Simulation summary

## the reaction cyclo[CH(SiH2)CHCHCHCH]* → (Cp)* + SiH2* on Si-terminated NiSi2(111)
rev-vdW-DF2 results
Si–C distance in the transition state, breaking bond: 2.51 Å
rigid-slab imaginary frequency at the first-order saddle point, given as a positive number: 196 cm^-1
total net Bader charge of the adsorbed species in the TS geometry: -0.54 e
E_ZPE(TS) − E_ZPE(IS): -0.07 eV

## the reaction SiClCH2CHCH2* → SiCH2CHCH2* + Cl* on Si-terminated CoSi2(111)
rev-vdW-DF2 results
remark: the saddle has no imaginary mode on a rigid slab
Si–Cl distance in the transition state, breaking bond: 3.09 Å
total net Bader charge of the adsorbed species in the TS geometry: -0.77 e
E_ZPE(TS) − E_ZPE(IS): 0.00 eV

## amorphous HfO2 film surface with an areal OH density of 6.7/nm², reaction O-H* + HfCp2Cl2 → O-Hf(C5H5)Cl2* + CpH (HfCp2Cl2 = dichlorobis(cyclopentadienyl)hafnium) at a full inhibitor layer of (dimethylamino)trimethylsilane (bound by SiMe3(NMe2) + H* → SiC3H9* + C2H7N; 2.5 per nm²), less one molecule per cell,, 1.19 nm² surface unit cell
HSE06-D3(BJ)//r2SCAN+rVV10 results
remark: not checked against measurements; from a constrained structure, not a true saddle; one patch of a glass that a learned potential made
transition-state level, with the zero of energy at the separated reactants: 1.24 eV
transition-state energy relative to the adsorbed state: 2.57 eV
ΔE‡ shift of the TS level by the inhibitor (inhibited − uninhibited, best site on each): 2.07 eV

## Cu (Fm-3m), solute Si on the (111) surface, unreconstructed, with the A step (close-packed, with a square microfacet), on the vicinal (557) surface with terraces 12.4 Å wide, one Si per 7.6 Å of step, with Si as an adatom on the terrace, in an hcp hollow
DFT (PBEsol) results
vertical distance above the unrelaxed terrace plane: 1.66 Å
shortest Si-Cu interatomic distance: 2.27 Å

## amorphous SiO2 film surface with an areal OH density of 4.1/nm², reaction O-H* + HfCp(NMe2)3 → O-Hf(C5H5)(NMe2)2* + HNMe2 (HfCp(NMe2)3 = (cyclopentadienyl)tris(dimethylamido)hafnium) at a full inhibitor layer of trimethoxy(propyl)silane (bound by Si(nPr)(OMe)3 + H* → SiC5H13O2* + CH4O; 2.8 per nm²), less one molecule per cell,, A = 1.45 nm², P = 10 Pa
transition-state theory on rev-vdW-DF2//r2SCAN+rVV10 results
remark: not checked against measurements; from a constrained structure, not a true saddle; one patch of a glass that a learned potential made; the slab has a lower form; the top may be a constrained point on the way into the layer; with estimated vibrations
log10(r_net / s⁻¹) per site at 150 °C, competing reactions neglected: -12.0
log10(r_net / s⁻¹) per site at 250 °C, competing reactions neglected: -10.7
log10(r_net / s⁻¹) per site at 350 °C, competing reactions neglected: -9.8

## the aqueous cleavage of the Si-O bond of Si(OH)2(O⁻)-OSiH3 (a cluster model of SiO2 in an alkali) by F⁻, 3 further explicit waters, etchant at 1 mol/L, associative path
ωB97M-V/SMD//B3LYP-D4 results
remark: this method missed its lab check; continuum solvation is poor at so high a charge
E_el(reactant complex) − E_el(separated reactants): -65.6 kJ mol⁻¹
electronic energy change from the separated reactants to the first transition state (forming the Si-F bond): -11.5 kJ mol⁻¹
electronic energy of the adduct intermediate relative to the separated reactants: -17.9 kJ mol⁻¹
electronic energy change from the isolated reactants to transition state 2 (Si-O bond dissociation): -2.6 kJ mol⁻¹
electronic energy of the post-reaction complex with respect to the separated reactants: -51.1 kJ mol⁻¹

## CH3NC(CH3)NCH2 adsorbed on Ni-terminated δ-Ni2Si(100) (axes b < a < c)
r2SCAN+rVV10//rev-vdW-DF2 results
remark: the same calculation in rev-vdW-DF2 missed its lab check on binding energies
harmonic Gibbs free energy of adsorption at 10 Pa and 200 °C: -1.64 eV
harmonic Gibbs free energy of adsorption at 10 Pa and 300 °C: -1.34 eV
harmonic Gibbs free energy of adsorption at 10 Pa and 400 °C: -1.05 eV

## amorphous InGaZnO4, In atom (bonded to 4 O and 1 H; to 6 O without the defect; 1.95 Å from the defect) at an O vacancy holding two H (charge 0; as two H on metals; the missing O was bonded to 3 In and 1 Zn; nearest metals In at 2.1 Å, In at 2.3 Å, Zn at 2.3 Å, In at 2.4 Å and Zn at 2.9 Å)
HSE06 on r2SCAN geometries results
remark: such values missed their lab check, which had only other elements; a learned potential made the glass; includes a lasting rearrangement of the glass
nuclear quadrupole interaction constant C_Q(¹¹⁵In): -218 MHz

## otherwise clean Si(001)-2×1, reaction SiCl3* → SiCl2* + Cl* (decomposition of an adsorbed fragment; the group's Cl moves to a surface Si atom that is two bonds from its site, and its Si atom bonds to a surface Si atom that is two bonds from its site) at the two atoms of one dimer (Si-SiCl3 and Si-Cl), 2.36 nm² cell
r2SCAN+rVV10 results
remark: this method missed its lab check on barriers; a state with two lone dangling bonds may have a lower, spin-polarized form
forward activation energy: 0.89 eV
reverse activation energy: 1.54 eV

## gaseous AlMe3(thf), name: trimethyl(tetrahydrofuran)aluminium
ωB97X-D3(BJ) results
Hirshfeld charge on Al: 0.43 e
net charge on each methyl ligand from Hirshfeld population analysis: -0.25 e
Hirshfeld charge on the tetrahydrofuran ligand: 0.32 e

## pristine RuAl (110) facet, surface Ru atom (bonded to 6 Al and 4 Ru, and to Al of the adsorbate; level with the adsorbate-free surface's top heavy atom) beside reacted AlMe2Cl (split into C2H6Al (on Ru) and Cl (on Al and Ru)), adsorbate coverage of 1.00 per nm²
r2SCAN+rVV10 results
remark: other products may be lower
d_min(Ru–Al): 2.57 Å
longest Ru–Al bond length: 2.61 Å
length of the shortest ruthenium–ruthenium bond: 2.79 Å
largest bond length d(Ru–Ru): 3.14 Å
Ru–Al bond length to the adsorbate: 2.48 Å

## aqueous reaction of water with the SiGe model cluster Ge(GeH3)2(OH)-SiH3 that breaks the Ge–Si bond, in neat water with 3 additional explicit waters, direct route without adduct formation
r2SCAN-D4/SMD//B3LYP-D4 results
remark: this method missed its lab check
G(reactant complex) − G(separated reactants) at 25 °C: 12.0 kJ mol⁻¹
ΔG_TS vs. isolated reactants (Ge–O formation + Ge–Si scission + H transfer, T = 25 °C): 162.8 kJ mol⁻¹
relative free energy of the product complex (PC) at 25 °C, with the sum of the isolated reactants set to zero: 3.8 kJ mol⁻¹

## RuH(PF2)2(PF3)(a) → RuH(PF2)2(a) + PF3(a) on the ruthenium (0001) surface
r2SCAN+rVV10//rev-vdW-DF2 results
remark: the same calculation in rev-vdW-DF2 missed its lab check; only an estimate, as no saddle converged
E_a from the adsorbed reactant: 1.36 eV

## hydroxylated m-ZrO2(-111), bridging OH coverage 4.5 nm⁻², reaction C6H6N* + H2 → aniline + H* at a full inhibitor layer of aniline (bound by aniline + OH* → C6H6N* + H2O; 2.3 per nm²), 1.33 nm² surface unit cell
r2SCAN+rVV10 results
Bader charge on the reacting Zr atom in the transition state: 2.64 e
Bader charge on the reacting N atom in the transition state: -1.25 e

## gaseous ZrCl3(acac)⁻, doublet, anion of: (acetylacetonato)trichlorozirconium
ωB97X-D3(BJ) results
smallest angle subtended at zirconium by its chlorine and oxygen neighbours: 88 degrees
largest Cl–Zr–O bond angle: 171 degrees
O–Zr–O angle: 83 degrees

## interstitial O in amorphous In-Ga-Zn oxide (In:Ga:Zn = 3:1:1), charge -1, with O bonded to In at 2.11 Å, In at 2.26 Å, In at 2.51 Å, In at 2.63 Å
DFT (r2SCAN) results
remark: a learned potential made the glass
net charge on that O (Bader partitioning): -0.95 e

## (3-aminopropyl)triethoxysilane adsorbed on bare TiN(100), coverage 0.56 per nm², intact
vdW-DF2 results
remark: the same calculation in r2SCAN+rVV10 missed its lab check
E_ads (negative for stable adsorption): -1.80 eV

## gas-phase reaction SiCl3(NMe2) → SiCl3 + NMe2
ωB97M(2)//PBE0-D3(BJ) results
remark: not checked against measurements
DH_298 (bond dissociation enthalpy): 416.3 kJ mol⁻¹

## Cr-doped tetragonal (P42/nmc) HfO2 with Cr on 12.5% of cation sites and compensating vacancies on 3.12% of O sites, zero stress, one Hf28Cr4O62 special quasirandom structure (SQS)
hybrid DFT (HSE06) results
remark: not checked against measurements; the tetragonal cell is distorted, and is tetragonal only on average
calculated band gap (counting any defect levels): 3.38 eV

## bare Mo(110), MoCl5 adsorbed on a full inhibitor layer of pyrrole (bound by pyrrole → C4H4N* + ½ H2; 4.6 per nm²), 1.54 nm² cell
rev-vdW-DF2//r2SCAN+rVV10 results
remark: not checked against measurements; the adsorbed precursor is ionized, so this holds only at about one per cell
E_ads of the molecule (negative = bound): -1.85 eV

## TiPdGe (P-62m), crystal structure from r2SCAN
r2SCAN + SOC + Boltzmann transport with a constant relaxation time results
remark: the same calculation in r2SCAN missed its lab check on Hall coefficients for a constant mean free path; the mean Hall coefficient's sign depends on the scattering that is assumed
ordinary low-field Hall coefficient R_H for B ∥ a at 295 K (negative for electrons): 23.3 ×10⁻¹⁰ m³/C
ordinary part of the weak-field Hall coefficient at 295 K for H//c (R_H < 0 if electron-like): 21.9 ×10⁻¹⁰ m³/C
ordinary Hall coefficient R_0 in the weak-field limit at 295 K, averaged over directions (negative for electron-like carriers): 22.9 ×10⁻¹⁰ m³/C

## clean W(110), reaction Mo(NtBu)2(NMe2)2 → Mo(NtBu)(NMe2)2* + NtBu* (Mo(NtBu)2(NMe2)2 = bis(tert-butylimido)bis(dimethylamido)molybdenum) at a full inhibitor layer of (dimethylamino)trimethylsilane (bound by SiMe3(NMe2) → SiC5H14N* + ½ H2; 2.0 per nm²), 1.48 nm² surface unit cell
optB88-vdW//r2SCAN+rVV10 results
remark: not checked against measurements; from a constrained structure, not a true saddle; its electronic state is in doubt; the inhibitors move aside, over an unknown barrier
transition-state level, with the zero of energy at the separated reactants: 4.93 eV
transition-state energy relative to the adsorbed state: 5.88 eV
ΔE‡ shift of the TS level by the inhibitor (inhibited − uninhibited, best site on each): 9.42 eV

## CoAl thermal ALD (CpCo(CO)2 → AlI3 → H2) on Al/Co-terminated CoAl(110), doses: 10 Pa for 2 s then 100 Pa for 10 s then 100 Pa for 10 s, with 5 s purges
a mean-field microkinetic model on RPBE//rev-vdW-DF2 (worse than guessing on published processes) results
remark: this model missed its lab check; the model has no sink for the precursor's carbon, so any that stays limits growth; self-limited growth
net Al GPC at 400 °C: 0.75 atoms/nm²
net Co GPC at 400 °C: 0.75 atoms/nm²

## amorphous In-Ga-Zn-O (In:Ga:Zn = 2:1:1), O atom (bonded to 3 In and 1 Zn; 3.25 Å from the defect) at interstitial H (charge -1; as a hydroxyl; nearest metals Ga at 2.3 Å, Zn at 2.5 Å, In at 2.7 Å, In at 2.8 Å and Zn at 2.8 Å)
HSE06 on r2SCAN geometries results
remark: such values missed their lab check; a learned potential made the glass; it may ionize in a larger cell; metals trap two of the electrons, and in HSE06 such forms are almost never as stable as charge +1; includes a lasting rearrangement of the glass
nuclear quadrupole coupling constant C_Q of ¹⁷O: 3.79 MHz